compound	case	functional	remark	defect transition level (+1/0) above EV of GaAs [eV]
HfO2/GaAs(110) interface with a nearby oxygen vacancy	5.4 Å into the amorphous HfO2 from interface 1, the upper (110) face of GaAs against HfO2, at a site bonded to 3 Hf	HISS	one site in one model; a metastable level in HSE06; the same calculation in HSE06 missed its lab check	1.18